| formula | space group | system | theory | remark | result |
|---|---|---|---|---|---|
| orthorhombic CsAg2F3 | Immm | - | evGW0@r²SCAN | - | calculated electronic band gap 3.1 eV |
| Pt5CdP | P4/mmm | - | r2SCAN meta-GGA | - | ρ(300 K) 16 μΩ cm |
| BaLa2Zn2 | Cmmm | on the lattice of BaCa2Zn2 | r2SCAN meta-GGA | - | lowest zone-centre optic mode frequency (negative when imaginary) 15.51 cm-1 |
| trigonal TaV2W3C3 | P3m1 | - | GGA-PBEsol | - | incompressibility 287 GPa |
| tetragonal ScHfSn | P4/nmm | - | r2SCAN meta-GGA | - | phonon resistivity ρph perpendicular to c at T = 300 K 29.63 μΩ cm; phonon-induced electrical resistivity in the c direction at 300 K 97.61 μΩ cm; EPC constant λ 0.257; electronic mean free path ℓ at 300 K 6.904 nm |
| triclinic AgInSnTe3Se | P1 | - | r2SCAN meta-GGA | - | ΔHf -0.3 eV atom⁻¹ |
| hexagonal BaRh | P6_3/mmc | - | GGA-PBEsol | - | ΘD (elastic) 167.8 K |
| tetragonal Al4NAs2Sb | I-4 | on the lattice of Ga4NAs2Sb | rev-vdW-DF2 | doubtful: the gap is so narrow that the bands may be crossed or inverted | calculated direct band gap 0.185 eV |
| triclinic InGaAl2AsPSb2 | P1 | - | MACE-MPA-0 (machine-learned potential) | - | polycrystalline shear modulus in the Voigt-Reuss-Hill approximation 26.94 GPa; Hill Young's modulus EH 69.87 GPa; maximum zone-centre vibrational frequency of the computational cell 356.2 cm-1; mixing enthalpy with respect to P2 InGaAl2P2Sb2 and P2 InGaAl2As2Sb2 -1.677 meV per atom; polycrystalline Poisson's ratio ν (Hill average) 0.296; Vickers hardness (empirical model) 4.069 GPa |
| orthorhombic Sr2Ag2AsPO8 | Amm2 | -2% uniaxial strain along [010] | MGGAC | - | calculated direct band gap 3.061 eV |
| monoclinic Tl3In2I5 | C2/m | - | HSEsol | - | calculated electronic band gap 2.2 eV |
| monoclinic Rb2K2AuICl2 | P2/m | - | DFT-LDA | doubtful: it includes the strain energy of another functional's geometry | mixing enthalpy with respect to P2/m Rb4AuICl2 and P2/m K4AuICl2 11.49 meV per atom |
| rhombohedral La2Rh3Ge | R-3m | - | HSE06 hybrid DFT | - | calculated electronic band gap 0.0 eV |
| tetragonal LiAgSc2S4 | I-4 | - | AM05 | - | ΔHf -1.3 eV atom⁻¹ |
| tetragonal FeCo4Ga3 | P4/mmm | - | MACE-MPA-0 (machine-learned potential) | - | lowest zone-centre optic mode frequency (negative when imaginary) 98.60 cm-1 |
| trigonal CSi5 | P3m1 | - | PET-OMAD-S (machine-learned potential) | - | incompressibility 104 GPa |
| cubic Sn7C | P-43m | +3% shear strain between [001] and [110] | HSEsol | - | calculated electronic band gap 0.0 eV |
| SrCaGe2Se4 | P2/m | - | DD-r²SCANH | - | calculated direct band gap 2.119 eV |
| triclinic MoOBr4 | P1 | - | SevenNet-0+D3(BJ) (machine-learned potential) | doubtful | V/N 24 Å³/atom |
| cubic VRe | Pm-3m | - | PBEsol+SOC | - | calculated electronic band gap 0.0 eV |
| orthorhombic InGaS2 | Pmn2_1 | -2.4% uniaxial strain along [010] | r2SCAN meta-GGA | - | calculated direct band gap 2.433 eV |
| monoclinic Sr3MgCo2O6 | C2 | - | GGA-PBEsol | not the ground state | magnetic moment 0.5 μB/atom |
| orthorhombic Al6As5Sb | C222 | - | r2SCAN meta-GGA | - | a 5.763 angstrom; length of lattice vector b 17.27 angstrom; c-axis length 5.763 angstrom; ρ_calc 3.812 g cm⁻³; mean nearest-neighbor separation 2.479 angstrom; shortest As–X distance (X in the first shell) 2.463 angstrom |
| VMoF6 | R-3 | +0.75% uniaxial strain along [11-20] | HSE06 hybrid DFT | - | average strain perpendicular to the loading direction -0.086 % |